{"formula": "cubic LiTiPdTl", "sg": "F4̄3m", "xc": "AM05", "hole effective mass m_h* harmonically averaged over directions [m0]": 0.959}
{"formula": "AgHg2GaSe2S2", "sg": "Fmm2", "xc": "r2SCAN+D3(BJ)", "electron band mass [m0]": 0.05}